Ta4N3 (space group No. 139), Be_Ta, vacancy-ordered rock-salt structure, lowest-energy inequivalent site / optB86b-vdW on r²SCAN geometries (remark: not checked against measurements) / solution energy (against bulk Be and bulk Ta) 1.36 eV
amorphous InGaZnO4 of low density (4.75 g/cm³), O atom (neighbours Ga at 1.85 Å (which has 4 O), Ga at 1.86 Å (4 O), Zn at 1.95 Å (3 O); 4.87 Å from the defect) at an O vacancy holding one H (charge 0; as H on metal; the missing O was bonded to 1 In and 3 Zn; nearest metals Zn at 1.8 Å, Zn at 1.9 Å, In at 2.1 Å, Zn at 2.3 Å and Zn at 3.4 Å) / HSE06 on r²SCAN geometries (remark: not checked against measurements; a learned potential made the glass; this form is never the stable one in HSE06) / isotropic ¹⁷O hyperfine coupling -68.1 MHz / principal ¹⁷O hyperfine value (smallest in size) -58.8 MHz / principal ¹⁷O hyperfine value (middle in size) -59.0 MHz / principal ¹⁷O hyperfine value (largest in size) -86.4 MHz